SCAN+rVV10 run on InPdPtLa(112̄0) surface [P6̄m2], 11.5 Å film (remark: doubtful) finished: density of states within about 0.2 eV of the Fermi level = 0.471 states/eV per atom
HSE06 hybrid DFT run on GaAuZr₄N₂(112̄0) surface [P6̄m2], 6.5 Å film finished: density of states within about 0.2 eV of the Fermi level = 0.502 states/eV per atom